Calculated properties

crystal	symmetry	case	functional	remark	result
tetragonal MgScIr4Ga2	P4/mmm, tetragonal	-	DFT-HSE06	-	formation energy -0.83 eV per atom
rhombohedral Cs5CuSb2	R-3m, rhombohedral	(11-20) facet, slab thickness = 9.5 Å	DFT-HSE06	-	surface energy 0.25 J/m²
hexagonal Y2ScGa6	P6/mmm, hexagonal	(10-10) facet, slab thickness = 12.7 Å	DFT-PBEsol	-	work function 4.16 eV
cubic HfRhNiSn	F-43m, cubic	(110) facet, slab thickness = 6.7 Å	DFT-HSE06	-	calculated band gap 0.00 eV
CaPtO3	P6322	-	DFT-HSE06	-	calculated band gap 3.85 eV
InAl5As2Sb4	P3m1	Sn substituting for Sb (site 3 of 4), 1 in 12	DFT-r2SCAN	-	lattice constant a 4.274 Å; lattice constant c 21.25 Å; mean distance from the doped site to its 4 nearest neighbours 2.626 Å; change in volume per atom -0.174 %
rhombohedral Mg2NiCu3	R-3m, rhombohedral	Zn_Mg, 1 out of 8	vdW-DF-cx	-	density of states within about 0.4 eV of the Fermi level 0.392 states/eV per atom
trigonal FeCo8Ni3	P-31m, trigonal	neutral Fe_Ni (site 1 of 2), 36-atom simulation cell, with respect to the elemental phases	DFT-PBEsol	-	formation energy -0.12 eV
orthorhombic Cs2AgAs	Cmcm, orthorhombic	neutral V_Cs, 32-atom supercell	DFT-PBEsol	doubtful	net spin moment of the cell 0.213 μB; largest spin moment on one atom 0.030 μB
rhombohedral Pd4In3	R-3, rhombohedral	Al_In, 1 out of 12	DFT-PBEsol	-	density of states within about 0.4 eV of the Fermi level 0.372 states/eV per atom
orthorhombic YLuNi2In4	Amm2, orthorhombic	-	DFT-PBEsol	-	formation energy -0.48 eV per atom
orthorhombic Au4InBi	Cmcm, orthorhombic	Pb_In, 25% Pb-doped	HISS	doubtful	density of states within about 0.4 eV of the Fermi level 0.259 states/eV per atom
Hf2Zr5NbN8	P2/m	neutral N vacancy (next to 2 Hf and 4 Zr), 32-atom cell	DFT-HSE06	-	density of states within about 0.4 eV of the Fermi level 0.274 states/eV per atom
Ba3SrRh4Co4Sn8	I4mm	-	HISS	doubtful: it includes the strain energy of another functional's geometry	energy of mixing from BaRhCoSn2 and SrRhCoSn2 in the P4/nmm structure 1.434 meV/atom
tetragonal Sr3Ta2O7	I4/mmm, tetragonal	neutral V_Ta, 24-atom supercell	DFT-r2SCAN	-	mean outward shift of the defect site's first shell of neighbours 0.148 Å; largest shift of a host atom 0.539 Å
MgCuAs	P63mc	(10-10) surface, 14.2 Å film	r²SCAN+rVV10	-	work function 4.56 eV